Computed values

Calculations on a vacuum-separated ZrO2 (100) slab containing 6 cation planes and constructed from the non-centrosymmetric orthorhombic structure (space group Pca2_1) (polar axis [001], bare (1×2) slab, 2 Nd on Zr sites and 1 oxygen vacancy per 51 Å², dopants in the topmost cation layer) with r2SCAN on r2SCAN+rVV10 geometries (remark: the same calculation in r2SCAN+rVV10 missed its lab check; the doped film is only metastable; the doped film is only metastable with the dopants in the middle) yield a segregation energy from the film's middle (negative if favorable) of -0.819 eV per Nd.